At the rev-vdW-DF2 on r2SCAN+rVV10 geometries level, the reaction Nb-O + CH3OH → Nb-OCH3 + H-O of one molecule with one Nb-O bond in amorphous Nb2O5 (at one 1.8 Å bond picked for a low product, with the attacked Nb bonded to 5 O, and the leaving O to 2 Nb at an angle of 142° to the bond) (remark: not checked against measurements; a learned potential made the glass; other bonds change too; the search is unsure in glasses with a metal) shows a ΔE(free molecule + empty glass → pre-reaction complex) of -0.41 eV. According to r²SCAN, Fe migration by the vacancy mechanism in NbAl3 (space group I4/mmm) (on Al's site, paired with a vacancy of Al, rich limits set by the pure elements or spontaneous vacancies, ignoring other compounds) (remark: this method missed its lab check; diffusion in real samples may be far faster) has a Nb-rich activation energy for diffusion via equilibrium vacancies of 3.10 eV and an Al-rich activation energy for diffusion via equilibrium vacancies of 3.74 eV.